formula; symmetry; case; theory; remark; result
Mo-terminated A15 Mo3Al(111) with a flat, clean surface; -; primitive surface cell; DFT (r2SCAN); not checked against measurements; fraction of electrons reflected into another band 0.63
SiCl₄ on amorphous Si₂N₂O with 1.7 NH₂/nm², 3.4 OH/nm² and 3.4 NH/nm²; -; coverage 0.85 per nm², intact; rev-vdW-DF2//r²SCAN+rVV10; "not checked against measurements; one small patch, and a learned potential made the glass; the surface is metastable, as it has a lower form"; adsorption energy (negative if bound) -0.38 eV
monoclinic (P21/c) ZrO2 with Gd on 6.25% of the cation sites and compensating vacancies on 1.56% of the O sites; -; clamped to the polar phase's (001) plane at +1% biaxial strain, in its own lowest orientation, one quasi-random Zr30Gd2O63 cell; r²SCAN+rVV10; "not checked against measurements; 4f levels left out"; calculated band gap (counting any defect levels) 4.12 eV
pseudomorphic Ta/Au(100); -; -; DFT (PBEsol); the same calculation in r2SCAN+rVV10 missed its lab check on wetting; "energy per atom to add monolayer 1 from the unstrained bulk metal (negative if it wets) 1.07 eV; energy per atom to add monolayer 2 from the unstrained bulk metal -0.39 eV; energy per atom to add monolayer 3 from the unstrained bulk metal 0.27 eV; change in surface energy from the first monolayer, against the bulk metal 2.05 J/m²; binding energy per atom of the first monolayer against free atoms (positive if bound) 7.86 eV; energy per atom to bury the first monolayer under the substrate's top layer -1.37 eV"
Ni/Si-terminated NiSi(010) surface with an adsorbed NO layer (lattice constants b < a < c); -; 1.16 nm² cell; harmonic free energies on rev-vdW-DF2; "not checked against measurements; rough, and ignores reactions; a lower bound, as no denser layer was counted"; equilibrium coverage (200 °C, under 10 Pa of NO) 8.7 per nm²
amorphous InZnO_x (In/Zn = 1/5); -; Zn atom (bonded to 5 O at 1.98 to 2.21 Å), defect-free, quenched sample 1; HSE06 on r²SCAN geometries; "such values missed their lab check; a learned potential made the glass; the sign means little, as η is near 1"; quadrupole coupling C_Q of ⁶⁷Zn -21.0 MHz
CH₂NH* → CH₂N* + H* on the Si-terminated CoSi₂(111) surface; -; -; RPBE//rev-vdW-DF2; not checked against measurements; reaction energy (each species adsorbed separately) 0.07 eV
Hf₀.₅Zr₀.₅O₂ (polar orthorhombic Pca2₁) doped with Y on 6.25% of the cation sublattice and charge-balanced by vacancies on 1.56% of O sites; -; (111) film at -1% biaxial strain, one quasi-random Hf15Zr15Y2O63 cell, single domain, axis 1 the long one and 3 along the polarization as counted from fluorite; DFT (LDA); not checked against measurements; "elastic constant C11 413 GPa; elastic constant C22 398 GPa; elastic constant C33 385 GPa; elastic constant C23 140 GPa; elastic constant C13 145 GPa; elastic constant C12 180 GPa"
bare ruthenium(0001); -; "reaction [C5H14NSi]* + HfCpCl3 → Cl* + [C5H14NSi]Hf(C5H5)Cl2* (HfCpCl3 = trichloro(cyclopentadienyl)hafnium) at a full inhibitor layer of (dimethylamino)trimethylsilane (bound by SiMe3(NMe2) → SiC5H14N* + ½ H2; 1.9 per nm²), 1.57 nm² cell"; r²SCAN+rVV10; "not checked against measurements; an unconfirmed saddle"; "transition-state energy (relative to the separated reactants) 0.56 eV; activation barrier (from the adsorbed state) 1.06 eV"
N on O's site in amorphous In-Ga-Zn oxide (In:Ga:Zn = 1:3:2); -; mean over sites, Fermi level at the conduction band minimum, against ½N2 and ½O2; DD-PBE0; "a learned potential made the glass; not checked against measurements, and a related check on crystals missed"; "formation energy (charge +1) 6.45 eV; formation energy (charge -1) 3.11 eV"
amorphous In-Ga-Zn-O (In:Ga:Zn = 2:2:1); -; In atom (bonded to 5 O at 2.02 to 2.44 Å), defect-free, quenched sample 8; DFT (r2SCAN); "such values missed their lab check, which had only other elements; a learned potential made the glass"; "quadrupole coupling C_Q of ¹¹⁵In -339 MHz; field-gradient asymmetry η 0.20"
amorphous SiO₂ slab bearing 4.1 OH per square nanometer of surface; -; "band of the bend of CH bonded to two C and Hf (mixed with the C-C stretch of CH bonded to two C and Hf; the highest in wavenumber of 5 such; 2 modes per cell) at the reacting site before the step O-H* + O-Hf(C5H5)(NMe2)2* → (O)2Hf(C5H5)(NMe2)* + HNMe2 (earlier: HfCp(NMe2)3 binds at O-H and loses NMe2 as HNMe2), 1.5 nm² cell"; r²SCAN+rVV10; "not checked against measurements; one small patch, and a learned potential made the glass"; infrared intensity (per cell, field normal to the surface) 2.1 km/mol
low-density a-InGaZnO₄ model with ρ = 4.75 g·cm⁻³; -; O atom (bonded to 1 In, 2 Ga and 1 Zn at 1.89 to 2.26 Å), defect-free, quenched sample 1; HSE06 on r²SCAN geometries; "such values missed their lab check; a learned potential made the glass"; quadrupole coupling C_Q of ¹⁷O -1.89 MHz
clean (111) surface of rhodium; -; "N atom (in C8H24N4Ta; bonded to 2 C and Ta, and to Rh of the surface; one of 2 alike) of reacted Ta(NMe2)5 (split into C8H24N4Ta (on Rh) and C2H6N (on Rh)), coverage 1.01 per nm²"; PBEsol ΔSCF on r²SCAN+rVV10 geometries; "not checked against measurements; other products may be lower"; core-level N 1s binding-energy shift (relative to N bonded to 2 C and Ta in gaseous Ta(NMe2)5, the mean over its unlike such atoms, after adding the adsorbate-free surface's work function) 0.82 eV
amorphous Si3N4 with 4.3 NH2 and 4.3 NH per nm²; -; "reaction [C4H10O3Si]H* + MoO2Cl2 → [C4H10O3Si]MoO2Cl* + HCl at a full inhibitor layer of butyltrihydroxysilane (bound by Si(nBu)(OH)3 + NH2* → SiC4H11O3* + NH3; 3.4 per nm²), 1.16 nm² cell"; rev-vdW-DF2//r²SCAN+rVV10; "not checked against measurements; its edge-sharing tetrahedra may be unusually reactive; one patch of a glass that a learned potential made; the separated products may be too high; the slab has a lower form"; reaction energy (from the separated reactants to the separated products) 0.18 eV
hexagonal Hf₂PbC; P6₃/mmc; -; r²SCAN + spin-orbit coupling; not checked against measurements; "electron-phonon coupling constant λ 0.420; transport electron-phonon coupling constant λ_tr (along a) 0.449; transport electron-phonon coupling constant λ_tr (along c) 0.457; logarithmic average phonon energy ω_log 15.2 meV"
non-crystalline SiCN hydrogenated to 39 at.% H (cell formula Si₃₆N₂₂C₂₈H₅₄); -; reaction Si-N + NH3 → Si-NH2 + H-N of one molecule with one Si-N bond, at one 1.77 Å bond picked for a low transition state, with the attacked Si bonded to 3 N and 1 C, and the leaving N to 3 Si at angles of 118° and 122° to the bond; r²SCAN+rVV10; the glass is a bond-switching model; "calculated gap of the cell at Γ (before the molecule comes) 3.94 eV; calculated gap of the cell at Γ (with the molecule beside it, before it reacts) 3.85 eV; calculated gap of the cell at Γ (at the transition state) 3.88 eV; calculated gap of the cell at Γ (in the product) 4.06 eV"
Y,Ga-codoped t-ZrO₂ (P42/nmc) with 6.25% Y and 6.25% Ga on the cation sublattice and 3.12% of O sites vacant for charge compensation; -; stress-free, one quasi-random Zr28Y2Ga2O62 cell; HSE06 on r²SCAN+rVV10 geometries; not checked against measurements; calculated band gap (counting any defect levels) 5.54 eV
amorphous HfO₂ surface bearing 6.7 OH groups per nm²; -; diethyl disulfide adsorbed, 1.19 nm² cell; transition-state theory on r²SCAN+rVV10; "not checked against measurements; one patch of a glass that a learned potential made"; "Arrhenius activation energy of molecular desorption (250 °C) 1.14 eV; log10 of the prefactor of molecular desorption in s⁻¹ (250 °C) 17.3; log10 of the rate constant of molecular desorption in s⁻¹ (150 °C) 3.6; log10 of the rate constant of molecular desorption in s⁻¹ (250 °C) 6.3; log10 of the rate constant of molecular desorption in s⁻¹ (350 °C) 8.0; log10 of the rate constant of molecular desorption in s⁻¹ (450 °C) 9.3"
isolated neutral Ne–Fe atom pair; -; lowest electronic state found, spin-unrestricted; scalar-relativistic ωB97M-V; unlike r2SCAN's; "net number of unpaired spins (0.25 Å apart) 0.00; net number of unpaired spins (1.3 Å apart) 2"
gaseous MoI⁻; -; septet, anion of: molybdenum monoiodide; PBE0-D3(BJ)//ωB97X-D3(BJ); the quintet is spin-contaminated, so the true gap may differ much; electronic energy of the quintet relative to the septet 0.55 eV
anatase TiO₂; I4₁/amd; complex formed by substitutional F on the O site and H at an interstitial site (F_{O}–Hᵢ), charge +2, C1 but nearly Cs symmetry, local vibrational mode: the 2nd highest of 2, a bend or wag of H across its bond to O; DFT (r2SCAN); the defect's name may not fit its relaxed structure; "harmonic wavenumber 942 cm-1; harmonic wavenumber (¹⁸O in place of ¹⁶O at an O 0.98 Å from the defect's H) 939 cm-1"
ZrHCl₃···SiH₃SiH₂Cl product complex formed by gas-phase ligand exchange between ZrCl₄ and Si₂H₆; -; singlet; r²SCAN-D4//ωB97X-D3(BJ); not checked against measurements; enthalpy at 298 K relative to the separated reactants 95.0 kJ/mol
Si vacancy close to the SiO₂/strained Si₀.₇₅Ge₀.₂₅(110) interface (in-plane lattice constant of Si); -; 4.5 Å into the Si0.75Ge0.25 from interface 2, at a site bonded to 1 Ge + 3 Si; hybrid DFT (HSE06); "one site in one model; a broken-symmetry spin state; this method missed its lab check"; effective correlation energy U (charge 0) 0.63 eV